TPSS predicts that the neutral Ba vacancy (V_Ba) in orthorhombic BaBr₂ in Pnma, No. 62 (24-atom simulation cell, Br-rich chemical potentials) (remark: doubtful: it includes the strain energy of another functional's geometry) has an E_f of 0.71 eV.

MACE-MPA-0 (machine-learned potential) predicts that the neutral Hf vacancy (V_Hf) (site 2 of 2) in ordered Hf₀.₇₅Zr₀.₂₅O₂ in Amm2, No. 38 (24-atom cell, chemical potentials of the pure elements) has an E_f of 16.28 eV.

PET-MAD-S 1.6 (machine-learned potential) gives a neutral interstitial Li atom (Liᵢ) in alpha-Zn₃P₂ (40-atom simulation cell, P-rich chemical potentials) an E_f of -0.78 eV.

GGA-PBE predicts that a neutral native C interstitial (Cᵢ) in Zn₃CS in R32, No. 155 (30-atom cell, chemical potentials of the pure elements) has an E_f of 1.60 eV.

r²SCAN predicts that a neutral C vacancy (next to 1 Si and 3 Zr) in ZrSiC2 in P3m1 (32-atom cell, from the pure elements) has an E_f of 1.45 eV.

PET-OMat-S (machine-learned potential) gives the neutral Te vacancy (V_Te) (site 2 of 6) in a sheet of ScBiSb₂Te₆ (20-atom cell, chemical potentials of the pure elements) an E_f of 1.49 eV.

r²SCAN gives a neutral Hf-on-Mo antisite in Ti2HfMoC4 in P2/m (32-atom cell, from the pure elements) (remark: doubtful: it includes the strain energy of another functional's geometry) an E_f of -2.01 eV.

PET-OMAD-S (machine-learned potential) gives the neutral Hf vacancy (V_Hf) in Ti₂HfCN₂ in P3m1, No. 156 (24-atom cell, chemical potentials of the pure elements) an E_f of 5.45 eV.

GGA-PBEsol predicts that the neutral Mo vacancy (V_Mo) in a sheet of MoTe₂ (36-atom simulation cell, Te-rich chemical potentials) (remark: doubtful: it includes the strain energy of another functional's geometry) has an E_f of 3.41 eV.

GGA-PBEsol predicts that the neutral Hf vacancy (V_Hf) in rock-salt HfN (32-atom simulation cell, N-rich chemical potentials) has an E_f of -1.16 eV.

r²SCAN predicts that the neutral Cd vacancy (V_Cd) (site 1 of 2) in Cd₂TiSnO₆ in R3, No. 146 (40-atom cell, chemical potentials of the pure elements) has an E_f of 5.98 eV.

vdW-DF-cx gives the neutral Ir vacancy (V_Ir) in TiIrO₄ in P4̄2₁m, No. 113 (24-atom cell, chemical potentials of the pure elements) (remark: doubtful: it includes the strain energy of another functional's geometry) an E_f of 3.47 eV.

GGA-PBEsol gives a neutral Hf vacancy in HfTa2NbC4 in I4/mmm (32-atom cell, from the pure elements) an E_f of 6.12 eV.

PET-MAD-S 1.6 (machine-learned potential) gives a neutral interstitial B atom (Bᵢ) in W₂MoN₃ in P6̄m2, No. 187 (24-atom cell, chemical potentials of the pure elements) an E_f of 1.77 eV.

GGA-PBEsol predicts that the neutral Te vacancy (V_Te) (next to 2 Bi and 1 Sb) in a sheet of BiSbSeTe₂ (20-atom cell, chemical potentials of the pure elements) has an E_f of 1.29 eV.

GGA-PBEsol gives the neutral P vacancy (V_P) (site 1 of 3) in InGaPAs in P1, No. 1 (24-atom cell, chemical potentials of the pure elements) (remark: doubtful: it includes the strain energy of another functional's geometry) an E_f of 2.35 eV.